Q: What does GGA-PBEsol give for the (010) face of monoclinic La3RuSn (P21/m) (slab thickness = 3.6 Å)?
A: The E_vac − EF is 2.37 eV.

Q: What does optPBE-vdW give for the (110) face of tetragonal AgCu3 (P4/mmm) (slab thickness = 9.5 Å)?
A: The E_vac − EF is 4.65 eV.